Calculated properties

Neutral interstitial germanium (Ge_i) in ordered Ge0.4Si0.6 [I-4m2, #119] (50-atom cell, Si-rich) was studied in MACE-MPA-0 (machine-learned potential), where its defect formation energy equals 2.9 eV.
A neutral lanthanum-site vacancy (V_La) in MgLaNi4 [F-43m, #216] (24-atom cell, from the pure elements) was studied in PBEsol, where its defect formation energy equals 2.8 eV.
A neutral In vacancy in SrInBi2 [P4/mmm] (32-atom cell, from the pure elements) was studied in HSE06 (remark: doubtful: it includes the strain energy of another functional's geometry), where its defect formation energy equals 0.2 eV.
Neutral antisite platinum on the cobalt sublattice (Pt_Co) in Y5Co2Pt [Fmmm, #69] (32-atom cell, from the pure elements) was studied in SevenNet-0 (machine-learned potential), where its defect formation energy equals -2.0 eV.